DFT results

transition-state theory on ωB97M-V//r2SCAN+rVV10 gives the reaction RuCpEt(CO)2 → Ru(C5H5)Et(CO)* + CO (RuCpEt(CO)2 = dicarbonyl(cyclopentadienyl)(ethyl)ruthenium) on methylated a-SiO2 slab modeling SiOCH, bearing 2.8 Si-CH3 groups and 1.4 OH groups per nm² (surface cell area 1.45 nm², p = 10 Pa) (remark: r2SCAN+rVV10 missed its lab check on sticking probabilities; one patch of a glass that a learned potential made; the slab may have a lower form; with estimated vibrations) a log10 k_fwd (k_fwd in s⁻¹, adsorbed reactant) at 250 °C of -7.3.
DFT (LDA) predicts that wurtzite-type GaN with scandium on 33.3% of the cation sites, segregated to every second (0001) plane (no external stress, supercell composition Ga32Sc16N48) (remark: not checked against measurements) has an ε_⊥(0) relative to c at fixed strain of 11.22 and a static k value along c at fixed strain of 12.66.
ωB97M-V//ωB97X-D3(BJ) predicts that gaseous Hf(OMe)4(CO) (name: carbonyltetramethoxohafnium) (remark: not checked against measurements) has an ionization energy without geometry relaxation of 9.55 eV, an IP_ad of 8.69 eV, an electron affinity E(optimized neutral) − E(optimized anion) of 0.33 eV and a vertical detachment energy of the anion of 1.71 eV.
rev-vdW-DF2 gives the reaction SiH2I2* → SiHI2* + H* on Si-terminated tetragonal MoSi2(112) precovered with 12.1 O per nm² (1.24 nm² cell) (remark: this method missed its lab check on clean surfaces' barriers; the layer has a lower arrangement that the search missed; the surface itself rearranges; may include a further rebuilding of the surface) a transition-state energy relative to the gas-phase reactant of 0.35 eV.
DFT (r2SCAN) predicts that the 11 non-hydroxyl O atoms (those within 4 Å of the defect) at interstitial H (charge +1; as a hydroxyl; nearest metals Ga at 2.5 Å, Ga at 2.7 Å, In at 2.8 Å, Ga at 3.3 Å and Ga at 3.9 Å) in low-density amorphous InGaZnO4 (4.75 g/cm³) (remark: not checked against measurements; a learned potential made the glass; includes a lasting rearrangement of the glass; without the cell's charged background, about 0.2 eV higher per unit of positive charge) has a mean initial-state ΔE_B(O 1s) relative to the same atoms with no defect of -0.10 eV.
hybrid DFT (HSE06) predicts that N on Ga's site in wurtzite GaN (space group P63mc) (charge +1, spin 1/2, about C3v symmetry, nucleus: Ga with 4 N at 1.91 to 2.04 Å, 2.91 Å from the atom with the most spin, mean of 3 alike) (remark: the isotropic part lacks core polarization) has an A_iso(⁶⁹Ga) of 60.8 MHz and a ⁶⁹Ga anisotropic hyperfine parameter b (A∥ = a + 2b) of 8.52 MHz.
PBEsol + defect scattering theory predicts that a Si antisite on the Co site (Si_Co) in cubic cobalt monosilicide (space group P213) (remark: not checked against measurements; only the initial slope, as a whole at.% may add far less; may not be converged with the cell's size) has a Δρ_0/c in the dilute limit of 2280 μΩ cm per at.%.
CCSD(T)//PBE0-D3(BJ) predicts that the gas-phase reaction MoPhCl5 → MoCl5 + Ph (remark: not checked against measurements) has a bond dissociation enthalpy at 298 K of 90.5 kJ mol⁻¹.